DFT results

fluorinated wurtzite-phase ZnO(10-10) carrying 11.9 F/nm², surface Zn atom (bonded to 3 F and O, and to Cl of the adsorbate; 1.4 Å below the adsorbate-free surface's top heavy atom) beside reacted SiH2Cl2 (split into ClFH2Si (with F from the slab, with no bond to the surface) and Cl (on Zn)), coverage 0.75 × 10¹⁴ cm⁻² by PBEsol ΔSCF on r2SCAN+rVV10 geometries (remark: its lab check passed, but had no case like this; the surface is metastable, as it has a lower form; its calibration, in a metal, may not carry over; other products may be lower) -> Zn 2p3/2 BE (vs. E_vac of the adsorbate-free surface, one-point calibration to experiment) 1028.47 eV